Calculated properties

Calculations on IrRaF$_6$ (space group R$\bar{3}$) with HSE06 yield a calculated direct band gap of 2.23 eV.

With r2SCAN, we obtain for AlCo$_6$Si (space group P4/mmm) a 3d-projected local density of states at the Fermi level per eV per cobalt atom of 0.42, a 3p-projected local density of states at the Fermi level per eV per aluminum atom of 0.21 and a 3p-projected local density of states at the Fermi level per eV per silicon atom of 0.22.